pair of neutral B and Tl atoms in vacuum, lowest state found, impact parameter b = 0, vs. Ecm by scalar-relativistic Hartree-Fock (remark: not checked against measurements) => minimum interatomic separation R_min in a collision at 300 eV 0.650 angstrom, minimum interatomic separation R_min in a collision at 1000 eV 0.4349 angstrom, minimum interatomic separation R_min in a collision at 3000 eV 0.2838 angstrom
pair of neutral Mn and Hf atoms in vacuum, lowest state found, impact parameter b = 0, vs. Ecm by scalar-relativistic CCSD(T) (remark: not checked against measurements) => minimum interatomic separation R_min in a collision at 300 eV 0.834 angstrom
an isolated pair of neutral Li and N atoms, lowest electronic state found, head-on collision, by centre-of-mass energy by scalar-relativistic Hartree-Fock (remark: not checked against measurements) => minimum interatomic separation R_min in a collision at 1 eV 1.413 angstrom, minimum interatomic separation R_min in a collision at 3 eV 1.237 angstrom, minimum interatomic separation R_min in a collision at 10 eV 0.978 angstrom, minimum interatomic separation R_min in a collision at 30 eV 0.658 angstrom, minimum interatomic separation R_min in a collision at 100 eV 0.4252 angstrom, minimum interatomic separation R_min in a collision at 300 eV 0.2755 angstrom
pair of neutral Ti and Ga atoms in vacuum, lowest state found, impact parameter b = 0, vs. Ecm by scalar-relativistic LDA (remark: not checked against measurements) => minimum interatomic separation R_min in a collision at 1000 eV 0.524 angstrom, minimum interatomic separation R_min in a collision at 3000 eV 0.3635 angstrom
pair of neutral Ga and Nb atoms in vacuum, lowest state found, impact parameter b = 0, vs. Ecm by scalar-relativistic LDA (remark: not checked against measurements) => minimum interatomic separation R_min in a collision at 1 eV 1.865 angstrom, minimum interatomic separation R_min in a collision at 3 eV 1.759 angstrom, minimum interatomic separation R_min in a collision at 10 eV 1.571 angstrom, minimum interatomic separation R_min in a collision at 30 eV 1.343 angstrom, minimum interatomic separation R_min in a collision at 100 eV 1.072 angstrom, minimum interatomic separation R_min in a collision at 300 eV 0.831 angstrom
pair of neutral Cr and As atoms in vacuum, lowest state found, impact parameter b = 0, vs. Ecm by scalar-relativistic MP2 (remark: not checked against measurements) => minimum interatomic separation R_min in a collision at 1 eV 1.828 angstrom, minimum interatomic separation R_min in a collision at 3 eV 1.717 angstrom, minimum interatomic separation R_min in a collision at 30 eV 1.273 angstrom, minimum interatomic separation R_min in a collision at 100 eV 1.007 angstrom, minimum interatomic separation R_min in a collision at 300 eV 0.775 angstrom, minimum interatomic separation R_min in a collision at 1000 eV 0.540 angstrom
pair of neutral Mn and Br atoms in vacuum, lowest state found, impact parameter b = 0, vs. Ecm by scalar-relativistic PBE0 (remark: not checked against measurements) => minimum interatomic separation R_min in a collision at 1000 eV 0.560 angstrom, minimum interatomic separation R_min in a collision at 3000 eV 0.3898 angstrom
pair of neutral Ne and Ti atoms in vacuum, lowest state found, impact parameter b = 0, vs. Ecm by scalar-relativistic ωB97M-V (remark: not checked against measurements) => minimum interatomic separation R_min in a collision at 1000 eV 0.3976 angstrom, minimum interatomic separation R_min in a collision at 3000 eV 0.2442 angstrom
pair of neutral B and Xe atoms in vacuum, lowest state found, impact parameter b = 0, vs. Ecm by scalar-relativistic CCSD(T) (remark: not checked against measurements; less sure, as one determinant describes the pair poorly) => minimum interatomic separation R_min in a collision at 300 eV 0.639 angstrom
an isolated pair of neutral Rb and Os atoms, lowest electronic state found, head-on collision, by centre-of-mass energy by scalar-relativistic LDA (remark: not checked against measurements) => minimum interatomic separation R_min in a collision at 300 eV 0.939 angstrom, minimum interatomic separation R_min in a collision at 1000 eV 0.696 angstrom, minimum interatomic separation R_min in a collision at 3000 eV 0.513 angstrom
pair of neutral V and Se atoms in vacuum, lowest state found, impact parameter b = 0, vs. Ecm by scalar-relativistic Hartree-Fock (remark: not checked against measurements) => minimum interatomic separation R_min in a collision at 1 eV 1.870 angstrom, minimum interatomic separation R_min in a collision at 3 eV 1.775 angstrom, minimum interatomic separation R_min in a collision at 10 eV 1.571 angstrom, minimum interatomic separation R_min in a collision at 30 eV 1.320 angstrom, minimum interatomic separation R_min in a collision at 100 eV 1.034 angstrom, minimum interatomic separation R_min in a collision at 300 eV 0.789 angstrom
pair of neutral C and K atoms in vacuum, lowest state found, impact parameter b = 0, vs. Ecm by scalar-relativistic MP2 (remark: not checked against measurements) => minimum interatomic separation R_min in a collision at 1 eV 1.760 angstrom, minimum interatomic separation R_min in a collision at 3 eV 1.566 angstrom, minimum interatomic separation R_min in a collision at 10 eV 1.227 angstrom, minimum interatomic separation R_min in a collision at 30 eV 0.977 angstrom, minimum interatomic separation R_min in a collision at 100 eV 0.741 angstrom, minimum interatomic separation R_min in a collision at 300 eV 0.519 angstrom
pair of neutral Zn and Se atoms in vacuum, lowest state found, impact parameter b = 0, vs. Ecm by scalar-relativistic r2SCAN (remark: not checked against measurements) => minimum interatomic separation R_min in a collision at 1000 eV 0.581 angstrom, minimum interatomic separation R_min in a collision at 3000 eV 0.4045 angstrom
an isolated pair of neutral Co and Hf atoms, lowest electronic state found, head-on collision, by centre-of-mass energy by scalar-relativistic LDA (remark: not checked against measurements; lacks spin-orbit coupling, which matters here) => minimum interatomic separation R_min in a collision at 1 eV 1.498 angstrom, minimum interatomic separation R_min in a collision at 3 eV 1.460 angstrom, minimum interatomic separation R_min in a collision at 10 eV 1.369 angstrom, minimum interatomic separation R_min in a collision at 30 eV 1.230 angstrom, minimum interatomic separation R_min in a collision at 100 eV 1.030 angstrom
pair of neutral Re and Au atoms in vacuum, lowest state found, impact parameter b = 0, vs. Ecm by scalar-relativistic ωB97M-V (remark: not checked against measurements; lacks spin-orbit coupling, which matters here) => minimum interatomic separation R_min in a collision at 1 eV 2.077 angstrom, minimum interatomic separation R_min in a collision at 3 eV 1.960 angstrom, minimum interatomic separation R_min in a collision at 10 eV 1.759 angstrom, minimum interatomic separation R_min in a collision at 30 eV 1.521 angstrom, minimum interatomic separation R_min in a collision at 100 eV 1.248 angstrom, minimum interatomic separation R_min in a collision at 300 eV 1.013 angstrom
pair of neutral Mg and Sn atoms in vacuum, lowest state found, impact parameter b = 0, vs. Ecm by scalar-relativistic CCSD(T) (remark: not checked against measurements; less sure, as one determinant describes the pair poorly) => minimum interatomic separation R_min in a collision at 300 eV 0.771 angstrom
pair of neutral Y and I atoms in vacuum, lowest state found, impact parameter b = 0, vs. Ecm by scalar-relativistic r2SCAN (remark: not checked against measurements) => minimum interatomic separation R_min in a collision at 1 eV 2.100 angstrom, minimum interatomic separation R_min in a collision at 3 eV 2.020 angstrom, minimum interatomic separation R_min in a collision at 10 eV 1.842 angstrom, minimum interatomic separation R_min in a collision at 30 eV 1.593 angstrom, minimum interatomic separation R_min in a collision at 100 eV 1.260 angstrom, minimum interatomic separation R_min in a collision at 300 eV 0.965 angstrom
pair of neutral S and Tl atoms in vacuum, lowest state found, impact parameter b = 0, vs. Ecm by scalar-relativistic CCSD(T) (remark: not checked against measurements) => minimum interatomic separation R_min in a collision at 300 eV 0.849 angstrom, minimum interatomic separation R_min in a collision at 1000 eV 0.610 angstrom
pair of neutral Na and Cr atoms in vacuum, lowest state found, impact parameter b = 0, vs. Ecm by scalar-relativistic r2SCAN (remark: not checked against measurements) => minimum interatomic separation R_min in a collision at 1000 eV 0.4123 angstrom, minimum interatomic separation R_min in a collision at 3000 eV 0.2615 angstrom
pair of neutral Fe and Pd atoms in vacuum, lowest state found, impact parameter b = 0, vs. Ecm by scalar-relativistic MP2 (remark: not checked against measurements; less sure, as one determinant describes the pair poorly) => minimum interatomic separation R_min in a collision at 1 eV 1.779 angstrom, minimum interatomic separation R_min in a collision at 3 eV 1.680 angstrom, minimum interatomic separation R_min in a collision at 30 eV 1.268 angstrom
an isolated pair of neutral Xe and Ba atoms, lowest electronic state found, head-on collision, by centre-of-mass energy by scalar-relativistic r2SCAN (remark: not checked against measurements) => minimum interatomic separation R_min in a collision at 1 eV 2.865 angstrom, minimum interatomic separation R_min in a collision at 3 eV 2.515 angstrom, minimum interatomic separation R_min in a collision at 10 eV 2.132 angstrom, minimum interatomic separation R_min in a collision at 30 eV 1.779 angstrom, minimum interatomic separation R_min in a collision at 100 eV 1.382 angstrom, minimum interatomic separation R_min in a collision at 300 eV 1.046 angstrom
an isolated pair of neutral H and Pt atoms, lowest electronic state found, head-on collision, by centre-of-mass energy by scalar-relativistic ωB97M-V (remark: not checked against measurements) => minimum interatomic separation R_min in a collision at 300 eV 0.3744 angstrom, minimum interatomic separation R_min in a collision at 1000 eV 0.2251 angstrom, minimum interatomic separation R_min in a collision at 3000 eV 0.1313 angstrom
pair of neutral S and In atoms in vacuum, lowest state found, impact parameter b = 0, vs. Ecm by scalar-relativistic Hartree-Fock (remark: not checked against measurements) => minimum interatomic separation R_min in a collision at 1 eV 1.854 angstrom, minimum interatomic separation R_min in a collision at 3 eV 1.762 angstrom, minimum interatomic separation R_min in a collision at 10 eV 1.578 angstrom, minimum interatomic separation R_min in a collision at 30 eV 1.341 angstrom, minimum interatomic separation R_min in a collision at 100 eV 1.044 angstrom, minimum interatomic separation R_min in a collision at 300 eV 0.806 angstrom
an isolated pair of neutral O and Na atoms, lowest electronic state found, head-on collision, by centre-of-mass energy by scalar-relativistic MP2 (remark: not checked against measurements) => minimum interatomic separation R_min in a collision at 1 eV 1.419 angstrom, minimum interatomic separation R_min in a collision at 3 eV 1.337 angstrom, minimum interatomic separation R_min in a collision at 30 eV 0.907 angstrom, minimum interatomic separation R_min in a collision at 100 eV 0.648 angstrom, minimum interatomic separation R_min in a collision at 300 eV 0.4651 angstrom, minimum interatomic separation R_min in a collision at 1000 eV 0.2927 angstrom